DFT results

CoCr₃ in Pm-3n, -0.8% [001] uniaxial strain; PBEsol+DMFT; max. long-lived d moment (PM state): 0.351 μ_B; max. d-shell μ_inst: 1.990 μ_B; mass enhancement factor: 1.468
Pt4Si in P4/nmm; GAM (remark: doubtful: it includes the strain energy of another functional's geometry); heat of formation: -0.50 eV atom⁻¹
Al₂Ga₂InP₅ in I-4m2, biaxial ε∥ = -4.5%, (001) plane; LDA; calculated minimum direct energy gap: 1.343 eV
rutile vanadium dioxide; PBEsol; mean density of states in a window of roughly ±0.2 eV centred on EF: 0.503 states/eV per atom; DOS spin polarization near EF: 83.08 %; max. atomic spin moment ms: 0.801 μ_B